Within r²SCAN+rVV10, the reaction Si-N + HF → Si-F + H-N of one molecule with one Si-N bond in a-SiCN:H with 21 at.% H (modeled as Si46N32C26H28) (mean value for 2 representative bonds) (remark: barely checked against measurements; the glass is a bond-switching model; this glass's gap and easiest reactions may be those of defects; probably about 0.2 eV too low, to judge by coupled cluster on molecules; many such bonds gave no path; at some sites the attacked bond doesn't fully break; at some sites a higher saddle may lie on the way) is found to have a ΔE‡ (relative to the separated gas molecule and glass) of 0.91 eV and an Ea (from the molecule's lowest state next to the bond) of 1.49 eV.
Within HSE06 (relaxed in HSE06), substitutional N on the O site in amorphous Ga-Zn-O (Ga:Zn = 1:2) (at an O site with original bond lengths of 1.86 and 1.87 Å (Ga–O) and 2.00 Å (Zn–O)) (remark: a learned potential made the glass; not checked against measurements, and a related check on crystals missed; one site in one model) is found to have a reaction energy for filling the oxygen vacancy with ½N2 (charge state 0 → -1, Fermi level at the CBM, negative if favorable) of -0.52 eV and a reaction energy for filling the oxygen vacancy with ½N2 (charge state +2 → -1, Fermi level at the CBM, negative if favorable) of -1.26 eV.
Within BEEF-vdW on rev-vdW-DF2 geometries, an ordered monolayer of the thiol C11H24S (R-SH → RS* + ½ H2, R = undecyl) on clean Cu(100) single-crystal surface (coverage 4.51 molecules nm⁻², 2 per surface cell) (remark: not checked against measurements; without the metal adatoms that real thiolates bind) is found to have a ΔE_rxn per molecule (vs uncoated surface + gas, negative if favourable) of -1.74 eV.
Within r²SCAN+rVV10, the ligand transfer F* + Hacac → acac* + HF, which hands acac to a top In atom (originally bonded to 6 F) on InF3(01-12) (simulation cell with a 1.17 nm² cross-section parallel to the surface) (remark: this method missed its lab check on barriers; the barrier may be largely the molecule's release from another site) is found to have an intrinsic activation energy (relative to the adsorbed reactant) of 0.67 eV, a TS energy relative to separated reactants of -0.61 eV and a barrier for the reverse step, starting from the adsorbed products of 0.23 eV.
Within HSE06 + Boltzmann transport with a constant mean free path, LuNi4P2 (space group P42/mnm) (r2SCAN structure) (remark: the same calculation in r2SCAN missed its lab check) is found to have an effective carrier density derived from the magnitude of the averaged Hall coefficient at 295 K of 1.27 ×10²² cm⁻³ and a μH/λ at 295 K (mean free path λ in nm) of 3.21 cm²/(V s).
Within r²SCAN + dilute-defect thermodynamics with r²SCAN vibrations, interstitial Al in CuAl (space group C2/m) (in an open site, not as a dumbbell, lowest such form found, cell with β = 125°) (remark: not checked against measurements) is found to have a log10 ceq (per lattice site) at 400 °C, stoichiometric composition of -11.0, a log10 of the equilibrium defect concentration per lattice site at 400 °C with 0.2 at.% excess Al of -10.5 and a log10 of the equilibrium defect concentration per lattice site at 400 °C with 0.2 at.% excess Cu of -11.6.
Within r²SCAN-D4//PBE0-D3(BJ), the gas-phase reaction AsH2(NEtMe) → AsH2 + NEtMe (remark: not checked against measurements) is found to have a bond dissociation energy at 298 K (as an enthalpy) of 196.9 kJ/mol.
Within transition-state theory on ωB97M(2)//ωB97M-V, the gas-phase reaction Mg(iPr-amd)2 + H2O → Mg(OH)(iPr-amd) + HiPr-amd (iPr-amd: N,N'-diisopropylacetamidinato) (remark: not checked against measurements; the saddle lies below the separated products; the reactants first form a complex; a lower saddle may have been missed; the barrier from the reactants' complex may be much higher) is found to have a log10(k′/s⁻¹), with k′ the pseudo-first-order rate constant at 100 Pa co-reactant and 200 °C of 3.7, a log10(k′/s⁻¹), with k′ the pseudo-first-order rate constant at 100 Pa co-reactant and 300 °C of 4.9 and a log10(k′/s⁻¹), with k′ the pseudo-first-order rate constant at 100 Pa co-reactant and 400 °C of 4.4.
the gas-phase dissociation InMe(NMe2)2 → InMe(NMe2) + NMe2 was studied in ωB97M-V//ωB97X-D3(BJ) (remark: not checked against measurements), where its BDE(0 K) equals 2.50 eV.
SiBrN(CH3)2* → N(CH3)2* + SiBr* on Si-terminated Mo3Si(110) was studied in harmonic transition-state theory on RPBE//rev-vdW-DF2, where its log10 of the forward rate constant in s⁻¹ at 200 °C equals 7.1, its log10 of the forward rate constant in s⁻¹ at 300 °C equals 8.3, its log10 of the forward rate constant in s⁻¹ at 400 °C equals 9.2 and its lg(k_rev/s⁻¹) at 300 °C, site-normalised, unit coverages equals 9.6.
the 180° domain wall on (11-20) in wurtzite Al0.833Sc0.083Ga0.083N (the armchair inversion boundary, one random arrangement of 240 sites) was studied in r²SCAN+rVV10 (remark: not checked against measurements), where its σDW equals 283 mJ/m² and its average barrier to domain-wall displacement by one step with the wall constrained to stay planar equals 295 mJ/m².
Within LAK on r²SCAN geometries, an In atom (neighbours O at 2.10, 2.15, 2.18, 2.27 and 2.33 Å; nearest metal Ga at 2.92 Å; 2.03 Å from the defect) at an O vacancy (charge +1; the missing O was bonded to 2 In and 1 Zn; nearest metals In at 2.0 Å, In at 2.0 Å, Zn at 2.2 Å, Zn at 3.1 Å and Ga at 3.1 Å) in a-InGaZnO4 (low density, 5.24 g/cc) (remark: not checked against measurements; a learned potential made the glass; the isotropic part lacks core polarization; this form is never the stable one in HSE06) is found to have an A_iso(¹¹⁵In) of 885 MHz, a ¹¹⁵In hyperfine coupling tensor principal component (smallest in magnitude) of 848 MHz, a middle eigenvalue of the In-115 hyperfine matrix (ordered by magnitude) of 850 MHz and a principal value of A(¹¹⁵In) with the largest magnitude of 958 MHz.
the gas-phase ligand substitution of the iridium acetylacetonate complex Ir(acac)(CO)2 with SiH2Cl2 yielding IrCl(CO)2 and SiH2ClOC(CH3)(CHC(CH3)(O)) (acac: acetylacetonate) was studied in ωB97X-D3(BJ), where its entropy of the singlet transition state for step 2 of 2 relative to the separated reactants at 298 K and 1 bar equals -167.8 J/(mol K) and its ZPE correction to the TS enthalpy relative to the isolated reactants (singlet surface, step 2 of 2) equals 1.4 kJ/mol.
Within B2GP-PLYP-D3(BJ)//ωB97X-D3(BJ), the gas-phase dissociative ionization e⁻ + ZnCl(NEtMe) → Zn(NEtMe) + Cl⁺ + 2 e⁻ (remark: not checked against measurements) is found to have a thermochemical reaction threshold ΔE(0 K) of 17.45 eV.
the second transition state in the aqueous cleavage of the In-O bond of In(OH)2(H2O)-OZn(OH)(H2O)2 (a cluster model of an oxide of In, Ga, Zn or Sn, such as IGZO or ITO) by HF (3 further explicit waters, etchant at 1 mol/L, a path on which the metal first binds the new group; at this point: 2 H transfers) was studied in ωB97M-V/SMD//B3LYP-D4, where its In–O(leaving group) Wiberg bond index equals 0.26, its IAO charge on the central In atom equals 1.59 e and its partial charge on the leaving oxygen from intrinsic atomic orbital analysis equals -0.88 e.
The band of the Si-P stretch of PH2 bonded to Si (mixed with the motion of the slab's own bonds; one mode per cell) at the reacting site after the step PH3(g) → PH2* + H* (at two neighbouring top atoms (bare Si and bare Si)) on otherwise H-covered Si(111) (1.2 nm² cell) was studied in r²SCAN+rVV10 (remark: the product may have lower forms), where its bond length averaged over the stretching bonds equals 2.273 Å, its k∥ (Cartesian, interatomic, along the bond) equals 9.1 eV/Å² and its contribution of the assigned motion to the band equals 76 %.
the gas-phase ion-pair formation e⁻ + SiCl(OMe) → SiCl⁺ + OCH3⁻ + e⁻ was studied in CCSD(T)//ωB97X-D3(BJ) (remark: not checked against measurements), where its thermochemical reaction threshold ΔE(0 K) equals 10.60 eV.
Within RPBE + harmonic transition-state theory on rescaled rev-vdW-DF2 geometries and vibrations, O out-diffusion at the Al/Ir-terminated IrAl(110) surface (O_sub → O_ads between lowest-energy sites, starting depth ≤ 2.15 Å, weakest-bound of 5 adatoms per cell (9.8 nm⁻²), the rest coadsorbed) (remark: not checked against measurements; the saddle leads to a state with another adatom moved) is found to have a log₁₀ k (T = 200 °C, k in s⁻¹) of 10.4, a log₁₀ k (T = 300 °C, k in s⁻¹) of 10.8 and a log₁₀ k (T = 400 °C, k in s⁻¹) of 11.1.
Interstitial H in CaF2 (space group Fm-3m) was studied in r²SCAN with HSE06 band edges (remark: such peaks were too low in GaN), where its luminescence peak if a centre of charge -1 captures a hole radiatively equals 3.63 eV.
C_Si in CoSi2 (space group No. 225) was studied in LAK + defect scattering theory (remark: not checked against measurements), where its Δρ0/c in the dilute limit equals 22.1 μΩ cm per at.%.
Within HSE06-D3(BJ)//r²SCAN+rVV10, the reaction ZnEt2 → ZnEt* + Et* (ZnEt2 = diethylzinc) on amorphous Al2O3 with 7.2 OH per 100 Å² of surface (cell footprint 1.11 nm²) (remark: not checked against measurements; one patch of a glass that a learned potential made; other bonds change too; the product is barely a minimum; the slab has a lower form) is found to have a reaction energy to the adsorbed products, relative to the separated reactants of 0.04 eV.
Within scalar-relativistic PBE0, a free pair of neutral boron and krypton atoms (lowest-energy state found, with respect to the isolated atoms) (remark: not checked against measurements) is found to have an interaction energy at a separation of 2.6 Å of 0.108 eV, an interaction energy at a separation of 2.8 Å of 0.037 eV and an interaction energy at a separation of 3 Å of 0.005 eV.
Si_Pt in PtSi (space group No. 62) was studied in r²SCAN + dilute-defect thermodynamics (remark: not checked against measurements; the crystal distorts easily, so it may depend on the cell), where its effective E_f of the defect in stoichiometric material at low T equals 2.01 eV.
Within binary-encounter-Bethe (BEB) theory on Hartree-Fock orbitals with an ωB97M-V threshold, gaseous InHBr2 (name: dibromohydridoindium) (remark: not checked against measurements) is found to have a total cross section for ionization by electron impact at 100 eV of 11.5 Å², a total cross section for ionization by electron impact at 200 eV of 8.89 Å², a total cross section for ionization by electron impact at 500 eV of 5.19 Å² and a total cross section for ionization by electron impact at 1000 eV of 3.15 Å².